{"formula": "Zn4Te3S", "sg": "Pmn21", "case": "(120) surface", "xc": "r2SCAN meta-GGA", "surface energy [J/m^2]": 0.30}
{"formula": "HfVN3", "sg": "P63/mmc", "case": "(11-21) surface", "xc": "r2SCAN meta-GGA", "remark": "perhaps lowered by a distortion", "surface energy [J/m^2]": 1.11}
{"formula": "Ca1 Fe1 O4 Sc1", "sg": "P2_1/m, monoclinic", "case": "(201) facet", "xc": "r2SCAN+U", "remark": "may be polar", "surface energy [J/m^2]": 1.49}
{"formula": "In2 Mg6 N1", "sg": "P4/mmm, tetragonal", "case": "(201) facet", "xc": "r2SCAN meta-GGA", "surface energy [J/m^2]": 0.88}
{"formula": "GaAlBi2", "sg": "P-4m2", "case": "(112) surface", "xc": "r2SCAN meta-GGA", "surface energy [J/m^2]": 0.44}
{"formula": "Ru1 Tc1 Y1", "sg": "Imma, orthorhombic", "case": "(011) facet", "xc": "r2SCAN meta-GGA", "surface energy [J/m^2]": 1.82}
{"formula": "Al2 Mg1 Sc1", "sg": "P4/mmm, tetragonal", "case": "(111) facet", "xc": "r2SCAN+rVV10", "surface energy [J/m^2]": 1.52}
{"formula": "B4 Ca1 Mn1", "sg": "Cmmm, orthorhombic", "case": "(010) facet", "xc": "r2SCAN meta-GGA", "surface energy [J/m^2]": 2.37}
{"formula": "Au1 Cu2 Se4 V1", "sg": "P-42m, tetragonal", "case": "(001) facet", "xc": "r2SCAN meta-GGA", "surface energy [J/m^2]": 0.39}
{"formula": "In1 P1 Ti2", "sg": "P6_3/mmc, hexagonal", "case": "(20-21) facet", "xc": "r2SCAN meta-GGA", "surface energy [J/m^2]": 1.27}
{"formula": "Al1 As4 Ga1 Ge1 Hg1", "sg": "Pc, monoclinic", "case": "(230) facet", "xc": "r2SCAN meta-GGA", "surface energy [J/m^2]": 0.52}
{"formula": "Pd1 Zn1", "sg": "Cmmm, orthorhombic", "case": "(100) facet", "xc": "r2SCAN meta-GGA", "surface energy [J/m^2]": 1.17}
{"formula": "Zr3O2", "sg": "R-3c", "case": "(0001) surface", "xc": "r2SCAN meta-GGA", "surface energy [J/m^2]": 1.76}
{"formula": "half-Heusler HfCoBi", "case": "(100) facet, spin-restricted", "xc": "r2SCAN meta-GGA", "surface energy [J/m^2]": 1.77}
{"formula": "TaC", "sg": "P63/mmc", "case": "(10-10) surface", "experiment": "TaC (phase not stated): mean surface energy = 1.29 J/m² (1373 K)", "xc": "r2SCAN meta-GGA", "surface energy [J/m^2]": 2.28}
{"formula": "Ga1 Sn9", "sg": "I-4, tetragonal", "case": "(110) facet", "xc": "r2SCAN meta-GGA", "surface energy [J/m^2]": 0.67}
{"formula": "AgCd2InS4", "sg": "I-4", "case": "(100) surface", "xc": "r2SCAN+rVV10", "surface energy [J/m^2]": 0.94}
{"formula": "Hf1 Te1", "sg": "P-6m2, hexagonal", "case": "(21-31) facet", "xc": "r2SCAN meta-GGA", "surface energy [J/m^2]": 0.87}
{"formula": "SrAgAs", "sg": "P63/mmc", "case": "(10-13) surface", "xc": "r2SCAN+rVV10", "surface energy [J/m^2]": 0.97}
{"formula": "Au1 S1 Tl1", "sg": "Pmma, orthorhombic", "case": "(010) facet", "xc": "r2SCAN meta-GGA", "surface energy [J/m^2]": 0.19}
{"formula": "Mo6 Ti1 V2", "sg": "P-31m, trigonal", "case": "(20-21) facet", "xc": "r2SCAN meta-GGA", "surface energy [J/m^2]": 3.14}
{"formula": "O3-NaCoO2", "sg": "R-3m", "case": "(10-17) surface, no spin", "xc": "r2SCAN+U", "surface energy [J/m^2]": 1.35}
{"formula": "B6 Sc2 W1", "sg": "R-3m, rhombohedral", "case": "(01-12) facet", "xc": "r2SCAN meta-GGA", "surface energy [J/m^2]": 2.89}
{"formula": "Ni4 O5", "sg": "I4/m, tetragonal", "case": "(301) facet", "xc": "r2SCAN meta-GGA", "surface energy [J/m^2]": 1.04}
{"formula": "Cd2 I3 Mg1 P1", "sg": "Pm, monoclinic", "case": "(001) facet", "xc": "r2SCAN+rVV10", "remark": "may be polar", "surface energy [J/m^2]": 0.28}
{"formula": "Al3 Ga1 N4", "sg": "Pmn2_1, orthorhombic", "case": "(120) facet", "xc": "r2SCAN meta-GGA", "surface energy [J/m^2]": 2.32}
{"formula": "Ti5Ga2C3", "sg": "R-3m", "case": "(01-12) surface", "xc": "r2SCAN meta-GGA", "surface energy [J/m^2]": 2.05}
{"formula": "Sb1 Sc5 Te5", "sg": "C2/m, monoclinic", "case": "(20-1) facet", "xc": "r2SCAN+rVV10", "surface energy [J/m^2]": 0.60}
{"formula": "In5 O8 Zn1", "sg": "F-43m, cubic", "case": "(211) facet", "xc": "r2SCAN+rVV10", "surface energy [J/m^2]": 1.06}
{"formula": "Al1 As4 Cu1 Si2", "sg": "I-42m, tetragonal", "case": "(110) facet", "xc": "r2SCAN meta-GGA", "remark": "may be polar", "surface energy [J/m^2]": 0.78}
{"formula": "AuBS2", "sg": "I-42d", "case": "(001) surface", "xc": "r2SCAN meta-GGA", "remark": "perhaps lowered by a distortion", "surface energy [J/m^2]": 0.16}
{"formula": "Cu3 Ge1 Se4", "sg": "I-42m, tetragonal", "case": "(110) facet", "xc": "r2SCAN meta-GGA", "surface energy [J/m^2]": 0.49}